Compound & Symmetry & Case & Functional & Remark & Formation energy [eV/atom] & measured \\
\hline
Ag2Cu4Al & R3m & - & r2SCAN+D3(BJ)-ATM & doubtful: it includes the strain energy of another functional's geometry & 0.09 & - \\
ordered AlAs$_{0.3}$P$_{0.5}$Sb$_{0.2}$ & Pm & - & DFT-PBEsol & - & -0.25 & - \\
Sc2AsPO8 & Amm2 & - & DFT-PBEsol & - & -2.62 & - \\
KP & P212121 & - & PBEsol+D3(BJ) & doubtful: it includes the strain energy of another functional's geometry & -0.45 & - \\
Ni2AlSi2Ge & P21 & - & DFT-r2SCAN & - & -0.36 & - \\
Sc3NiGa3Ge2 & P-62m & - & DFT-r2SCAN & - & -0.74 & - \\
SnPtSSe$_3$ & Cm & nanosheet, 1 layer & r2SCAN+D3(BJ) & - & -0.40 & - \\
InAl2N3 & Cc & - & r2SCAN+D3(BJ) & - & -1.12 & - \\
Sr$_3$SSe$_2$ & P$\bar{3}$m1 & - & DFT-r2SCAN & - & -2.41 & - \\
niobium tin sulfide (NbSn$_2$S$_6$) & R$\bar{3}$ & - & DFT (LDA) & doubtful: it includes the strain energy of another functional's geometry & -0.66 & - \\
ordered CaRu$_2$BSn$_{1.5}$Si$_{0.5}$ & I4mm & - & PET-OMat-S (machine-learned potential) & - & -0.36 & - \\
Y2Sb4O8BrCl & I4/mmm & - & TPSS & - & -2.11 & - \\
Cu4AlInS6 & Cm & - & DFT-PBEsol & - & -0.54 & - \\
ordered LiAl$_{0.5}$Ga$_{0.5}$Se$_2$ & Pc & - & PET-OMat-S (machine-learned potential) & - & -1.01 & - \\
Mo4Pd3Pt5 & C2 & - & rMS-RPBEl & doubtful: it includes the strain energy of another functional's geometry & -0.33 & - \\
ordered ZnS$_{0.8}$Te$_{0.2}$ & I$\bar{4}$ & - & DFT-HSE06 & - & -0.87 & - \\
HfTi$_3$C$_3$N & R3m & - & PET-OMAD-S (machine-learned potential) & - & -1.21 & - \\
strontium phosphide (Sr$_2$P) & R$\bar{3}$m & - & DFT-HSE06 & doubtful: it includes the strain energy of another functional's geometry & -0.95 & - \\
potassium rhodium fluoride (KRhF$_6$) & R$\bar{3}$m & - & DFT-r2SCAN & - & -2.07 & - \\
yttrium manganese germanide (YMnGe) & P4/nmm & - & DFT-HSE06 & doubtful: it includes the strain energy of another functional's geometry & -0.50 & - \\
pseudobrookite MgTi$_2$O$_5$ & - & - & WC & doubtful: it includes the strain energy of another functional's geometry & -3.17 & formation enthalpy = -2509.3 kJ/mol (298 K, solution calorimetry) \\
Sr$_2$Ag$_3$ZnAl$_4$ intermetallic & P$\bar{4}$m2 & - & r2SCAN-L & doubtful: it includes the strain energy of another functional's geometry & -0.24 & - \\
Ti5NbC2 & Pm & - & DFT-r2SCAN & - & -0.50 & - \\
manganese chromium cobalt germanide (MnCr$_3$Co$_4$Ge$_4$) & C2/m & - & PET-OMat-S (machine-learned potential) & - & -0.13 & - \\